We ran DFT (r2SCAN) on a pair made of arsenic replacing silicon and a nitrogen interstitial in 4H-silicon carbide (ground-state structure at each charge state q) (remark: not checked against measurements) and found that its defect relaxation volume for q = 0 is 12.3 Å3, its dE_f/dε for biaxial strain in the (001) plane, tension positive, q = 0 is -434 meV/%, its minimum ∂E_form/∂ε over orientations, uniaxial tension along [100] with lateral relaxation, charge state 0 is -247 meV/% and its highest slope of formation energy vs. tensile strain among defect orientations, uniaxial stress along [100], charge 0 is -57 meV/%.